Formula  Space group  System  Theory  Remark  Result
marcasite FeS2  Pnnm, orthorhombic  -  HSE03  -  calculated bandgap energy 1.81 eV
hexagonal W3ZrS4Se4  P-6m2, hexagonal  -2.4% biaxial strain in the (0001) plane  optB88-vdW  -  average DOS within approximately ±0.4 eV of the Fermi level 0.273 states/eV per atom; total energy per atom referenced to zero strain 14.20 meV/atom; average in-plane normal stress (+ tensile, − compressive) -4.712 GPa
monoclinic PdNi7  P2/m, monoclinic  -  DFT-LDA  -  magnetization M 0.58 Bohr magnetons per atom
GeI2  -  nanosheet  PBE0@PBE  -  electron affinity (EA) 3.26 eV
rhombohedral CrBr3  R-3, rhombohedral  -0.5% biaxial strain in the (0001) plane  rev-vdW-DF2  doubtful  conduction-band effective mass 1.78 m0
orthorhombic SrHfRu2Ge2  Pmn21, orthorhombic  +2% uniaxial strain along [010]  DFT (PBE)  -  a 4.414 angstrom; lattice parameter b 7.553 angstrom; cell length c 7.105 angstrom; mass density 8.601 g/cm³; avg. NN distance r_NN 2.621 angstrom; shortest bond length from Ru to its first coordination sphere 2.496 angstrom
ScAl3O6  R3  -  DFT (PBEsol)  -  static dielectric constant ε_0 12.9
rhombohedral ordered In0.2Ga0.8As  R3m, rhombohedral  at 4 GPa  GFN1-xTB (tight binding)  -  volume per atom 22.9 Å³/atom